the RPA on formation and cohesion (on r2SCAN's orbitals) run on C3A (I4/mmm) finished: RPA atomization energy per atom = 5.64 eV atom⁻¹, RPA-calculated E_form = -3.29 eV atom⁻¹ [lab value: Ca3Al2O6 (Pa-3): formation enthalpy = -3556.4 kJ/mol, or -3.3509 eV/atom (298 K)]
r²SCAN run on Fe4GeP3Sr2 (P4mm) finished: calculated E_gap = 0.0 eV